Simulation summary

r2SCAN predicts that the (11-20) surface of AISe (AgInSe2) (R3m, No. 160) (8.6 Å thin film) has an ionization potential (IP) of 5.69 eV.
PBEsol+D3(BJ) gives the (010) surface of Mg2Cd2S3Se (Cm, No. 8) (10.3 Å thin film) a computed minimum direct energy gap of 2.139 eV.
LDA gives the (110) surface of Na5H4F (C2/m, No. 12) (9.5 Å thin film) a CBM depth below vacuum of 1.56 eV.
PET-OMat-S (machine-learned potential) gives TaW (Fd-3m) a mean atomic volume of 17.1 Å³/atom.
HSE06 predicts that the (100) surface of La2PdZn (P21/m, No. 11) (11.1 Å thin film) (remark: doubtful: it includes the strain energy of another functional's geometry) has a surface energy per unit area of 0.66 J m⁻².
PBEsol predicts that the (001) surface of SnGe2 (I41/amd, No. 141) (hydrogen-terminated film, 18.0 Å thick) has a work function φ of 4.32 eV.
LDA gives the Nb_Si defect in barium silicide (BaSi2) (P4332, No. 212) (sublattice concentration 1/16) a net spin magnetisation per cell of 2.996 μ_B and a highest spin magnetic moment among all atomic sites of 1.249 μ_B.
HSE06 predicts that the (100) surface of AgTl3Te2 (P21/c, No. 14) (9.9 Å thin film) has a computed minimum direct energy gap of 1.305 eV.
PBEsol gives the (11-20) surface of YSc2N (R-3m, No. 166) (6.5 Å thin film) a surface energy per unit area of 1.40 J m⁻².
HSE06+D3 gives a two-dimensional crystal of Hf2SnS4Se2 (Cm, No. 8) (1L nanosheet) a computed Eg of 1.51 eV.
MACE-MPA-0 (machine-learned potential) gives ZnAuAg3 (Cm, No. 8) a mean atomic volume of 17.3 Å³/atom.
HSE06 gives the (110) surface of Sr2AuSb (Fm-3m, No. 225) (5.5 Å thin film) a computed minimum direct energy gap of 1.082 eV.
r2SCAN+rVV10 gives Al substituting for Sn in Cd2SnO4 (Pbam) (1 in 4) a substitution energy E_sub of -0.97 eV.
PBEsol predicts that the (110) surface of CdZnSSe (Pmn21, No. 31) (14.0 Å thin film) has a CBM depth below vacuum of 4.34 eV.
r2SCAN predicts that the neutral Va_Ge defect (site 1 of 2) in ordered Si0.5Ge0.375Sn0.125 (Pmm2, No. 25) (supercell size: 32 atoms) has an average outward displacement of the defect's nearest neighbors of -0.656 Å and a displacement d_max of the most displaced host atom of 2.471 Å.
r2SCAN gives the (100) surface of Pd5Au2Te (I4/mmm, No. 139) (8.1 Å thin film) a surface energy per unit area of 1.18 J m⁻².
PET-MAD-S 1.6 (machine-learned potential) predicts that the neutral Va_Te defect (site 3 of 4) in Pt5PdTe12 (C2/m, No. 12) (36-atom supercell, referenced to the pure elements) (remark: doubtful: it includes the strain energy of another functional's geometry) has a formation energy E_f of 1.59 eV.
r2SCAN gives HfZr2TiS6O2 (C2, No. 5) a hole eff. mass (directional harmonic avg.) of 0.806 m_e.
HSE06 gives a thin (010)-oriented layer of Au3In5Sn (parent-cubic {110} orientation, thickness of about 14 Å, with replacement of the outermost indium by antimony) (remark: doubtful) an average DOS within approximately ±0.2 eV of the Fermi level of 0.291 states/eV per atom.
MACE-MPA-0 (machine-learned potential) gives SrMg2Zn2O5 (C2/m, No. 12) a Debye characteristic temperature from elastic data of 405.4 K.
HSE06 gives the (11-20) surface of InAl3PAs3 (R3m, No. 160) (4.1 Å thin film) a computed minimum direct energy gap of 2.813 eV.
LDA predicts that the (001) surface of yttrium indate (YInO3) (Pnma, No. 62) (8.2 Å thin film) (remark: doubtful: it includes the strain energy of another functional's geometry) has a surface energy per unit area of 1.55 J m⁻².
PET-OMAD-S (machine-learned potential) gives Zr3Nb2MoN6 (P-6m2, No. 187) a C44 of 126.4 GPa and a Poisson's ratio (Voigt–Reuss–Hill average) of 0.288.
MACE-MPA-0 (machine-learned potential) predicts that the Br_Te defect (6-fold site) in Sn2Sb2STe4 (P-3m1, No. 164) (sublattice concentration 1/16) (remark: doubtful: it includes the strain energy of another functional's geometry) has a substitution energy E_sub of -0.43 eV.
WC predicts that the (110) surface of V2RhPt3 (Pmm2, No. 25) (8.7 Å thin film) has a computed Eg of 0.00 eV.
r2SCAN+D3(BJ)-ATM predicts that the (100) surface of Zr2Zn3 (P4/mbm, No. 127) (6.5 Å thin film) has an average DOS within approximately ±0.2 eV of the Fermi level of 0.588 states/eV per atom.
SevenNet-0 (machine-learned potential) gives Co11Pb3Si2 (P4/mmm, No. 123) (remark: doubtful: the cell and its end members may not have kept one structure) an energy of mixing ΔE_mix (reference states: Co11Si5 and Co11Pb5, both in space group Pm-3m) of 35.15 meV/atom.
r2SCAN predicts that the neutral Va_Mg defect in BaMg2MnSe4 (Cmcm, No. 63) (supercell size: 32 atoms) (remark: doubtful: the moment doesn't fit the electron count, so bands are partly filled on this k-mesh) has a net spin magnetisation per cell of 0.728 μ_B and a highest spin magnetic moment among all atomic sites of 4.193 μ_B.
r2SCAN gives LaNi3GaB (P-31m, No. 162) a lattice parameter a of 5.353 Å and a lattice constant c of 6.602 Å.
r2SCAN+rVV10 gives the Cl_S defect in NbMo3SSe7 (P3m1, No. 156) (sublattice concentration 1/4) an average DOS within approximately ±0.4 eV of the Fermi level of 0.276 states/eV per atom.
PBEsol gives the neutral In_i defect in Ag5ZnIn (P4/mmm, No. 123) (28-atom supercell, referenced to the pure elements) (remark: doubtful: a reported test of magnetic order or of stability may not show what is said of it) a formation energy E_f of -0.77 eV.
r2SCAN predicts that the (110) surface of HfZr3CN3 (P4mm, No. 99) (4.6 Å thin film) has an average nearest-neighbour interatomic distance of 2.205 Å, a slab thickness between the outermost nuclei of 2.412 Å and a shortest interatomic distance of 2.102 Å.